Computed values

Q: What does HISS give for Pt6MoTi (P4/mmm, tetragonal)?
A: The magnetization M is 0.29 μB per atom.

Q: What does SOGGA11 give for MgAgAs-type PtTiGe ([001] axis strained uniaxially by +2%)?
A: The volume is 18.0 Å3/atom.

Q: What does MS-PBEl give for Ga3InFe2Mn2 (Fmmm, orthorhombic) (remark: not the ground state)?
A: The DOS near E_F (about ±0.4 eV) is 0.509 states/eV per atom, the spin polarisation in the vicinity of the Fermi level is -20.47 % and the maximum local spin moment is 2.933 Bohr magnetons.

Q: What does HISS give for GaCoMg (I4mm, tetragonal) (keeping the MgRuGa lattice)?
A: The theoretical band gap E_g is 0.00 eV.

Task: estimate the MACE-MPA-0+D3(BJ) (machine-learned potential) result for AuH4WNS4 (I-4, tetragonal).
Answer: heat of formation -0.47 eV atom⁻¹

Q: What does r2SCAN meta-GGA give for TaNbAsBi (Pc, monoclinic) (remark: without LO-TO splitting)?
A: The maximum zone-center phonon frequency (no LO-TO splitting) is 256 cm^-1.

Task: estimate the HSE06 hybrid DFT result for VNb2Zr2N5 (P3m1, trigonal).
Answer: theoretical band gap E_g 0.00 eV

Q: What does DFT (PBEsol) give for CuPdW (Cmcm, orthorhombic) (remark: without LO-TO splitting)?
A: The maximum zone-center phonon frequency (no LO-TO splitting) is 240 cm^-1.

Q: What does r2SCAN meta-GGA give for Pb4AgAu (P4/mmm, tetragonal)?
A: The lowest q = 0 optical phonon frequency ν_opt (minus sign if imaginary) is 28.22 cm^-1.

Task: estimate the DFT (PBEsol) result for GaInYLu (P4mm, tetragonal).
Answer: lowest q = 0 optical phonon frequency ν_opt (minus sign if imaginary) 85.98 cm^-1

Task: estimate the DFT (PBEsol) result for Ti2WRu (Fm-3m).
Answer: electron-phonon resistivity at 300 K 9.2 uOhm cm

Q: What does r²SCAN+D3(BJ) give for AsSI (P2_1/m, monoclinic)?
A: The hole eff. mass (directional harmonic avg.) is 0.659 m₀.

Q: What does vdW-DF2 give for PtV3S3Se5 (P3m1, trigonal) (keeping the Sn3PtS3Se5 lattice)?
A: The DOS near E_F (about ±0.4 eV) is 0.882 states/eV per atom, the spin polarisation in the vicinity of the Fermi level is 74.78 % and the maximum local spin moment is 1.579 Bohr magnetons.

Q: What does HSE06 hybrid DFT give for Heusler-type Mn3Si ([001] axis strained uniaxially by -2.4%)?
A: The DOS near E_F (about ±0.2 eV) is 0.340 states/eV per atom, the spin polarisation in the vicinity of the Fermi level is -100 % and the maximum local spin moment is 1.315 Bohr magnetons.
Measurements on unstrained Mn3Si (DO3, Fm-3m) find an ordered moment of 1.72 μB (for Mn, B site).

Task: estimate the r2SCAN meta-GGA result for PbCs2Cl2At2 (I4/mmm, tetragonal) ([110] axis strained uniaxially by +2%).
Answer: lattice parameter a 5.763 Å, lattice constant c 19.43 Å, ρ_calc 4.961 g/cm³, average nearest-neighbor distance ⟨d_NN⟩ 3.254 Å, shortest At–X distance (X in the first shell) 3.285 Å and d_max from At to its first coordination shell 3.285 Å

Task: estimate the r2SCAN meta-GGA result for Ga2STe2 (Cm).
Answer: volume 29.3 Å3/atom

Q: What does OFR2 give for Cu4PdZr (F-43m, cubic)?
A: The volume is 13.3 Å3/atom.

Q: What does DFT-LDA give for Ga2Pd3B (Pmm2, orthorhombic) (remark: doubtful: it includes the strain energy of another functional's geometry)?
A: The heat of formation is -0.35 eV atom⁻¹.

Q: What does r2SCAN meta-GGA give for Al2GaN2As (Cm, monoclinic) (keeping the GaAl2N2P lattice)?
A: The average nearest-neighbor distance ⟨d_NN⟩ is 1.976 Å and the mean As-site bond distance (CN = 4) is 2.350 Å.

Q: What does SevenNet-0 (machine-learned potential) give for NbTa2B6 (P6/mmm, hexagonal)?
A: The volume is 9.3 Å3/atom.

Q: What does DFT (PBEsol) give for Zn4PbS4Te (R3m, rhombohedral) (remark: without LO-TO splitting)?
A: The maximum zone-center phonon frequency (no LO-TO splitting) is 337 cm^-1.

Q: What does AM05 give for Ru2LaSiAs (I4mm, tetragonal)?
A: The volume is 17.6 Å3/atom.

Q: What does DFT (PBEsol) give for W3Ru (Immm)?
A: The heat of formation is 0.16 eV atom⁻¹.

Task: estimate the SevenNet-0 (machine-learned potential) result for InTiSc2O (P4/mmm, tetragonal) (remark: doubtful: it relaxed to a cell whose proportions differ from the given one's by over 8%; without LO-TO splitting).
Answer: maximum zone-center phonon frequency (no LO-TO splitting) 389 cm^-1

Task: estimate the PET-OMAD-S (machine-learned potential) result for GaV2N (P6_3/mmc, hexagonal).
Answer: heat of formation -0.92 eV atom⁻¹

Task: estimate the DFT (PBEsol) result for 33R-SiC (R3m, rhombohedral) (+1% equibiaxial strain in (11-20)).
Answer: theoretical band gap E_g 1.77 eV
As measured, unstrained SiC (33R, R3m) has a band gap of 3.0 eV.

Task: estimate the r2SCAN meta-GGA result for ordered PtSe1.2Te0.8 (P3m1, trigonal) (at a pressure of 1 GPa).
Answer: DOS near E_F (about ±0.4 eV) 0.303 states/eV per atom

Task: estimate the vdW-DF-cx result for SrTiO3 (R-3) (-1.5% biaxial strain in the (10-10) plane).
Answer: elastic strain energy 3.844 meV atom⁻¹ and mean in-plane normal stress in the tension-positive convention -3.143 GPa

Q: What does r2SCAN meta-GGA give for ordered BeTe0.75Se0.25 (Amm2, orthorhombic)?
A: The mean Te–neighbor distance (4 nearest neighbors) is 2.437 Å.

Task: estimate the DFT (PBEsol) result for KLa2FeO6 (R-3).
Answer: lattice parameter a 6.017 Å, lattice constant c 13.33 Å, ρ_calc 5.587 g/cm³ and average nearest-neighbor distance ⟨d_NN⟩ 2.023 Å

Task: estimate the DFT (PBEsol) result for BeSrPH (P3m1, trigonal).
Answer: hole eff. mass (directional harmonic avg.) 0.541 m₀, G_VRH 57.21 GPa, Young's modulus E in the Hill approximation 134.7 GPa, elastic stiffness c11 167.4 GPa and elastic stiffness c12 35.25 GPa

Q: What does r2SCAN meta-GGA give for YTaAl (P4/nmm)?
A: The ρ_calc is 7.268 g/cm³, the average nearest-neighbor distance ⟨d_NN⟩ is 2.878 Å, the lattice parameter a is 4.091 Å, the lattice constant c is 8.103 Å and the mean Ta-site bond distance (CN = 8) is 2.853 Å.